According to PBEsol, FeCd<sub>2</sub>SeTe<sub>2</sub> in No. 12 (remark: doubtful: the cells may differ in a second way, such as a distortion that only some of them made, so their differences needn't come from the stated change) has a volume of 24 Å³ per atom.
At the PBEsol level, AuAg2Te2 in C2/m (-1.2% biaxial strain in the (010) plane) shows a volume of 23 Å³ per atom.